Calculated properties

Crystal; Space group; Functional; Remark; Maximum zone-center phonon frequency (no LO-TO splitting) [cm^-1]
CuC6H8O4·2H2O; P-1; r2SCAN+rVV10; without LO-TO splitting; 3151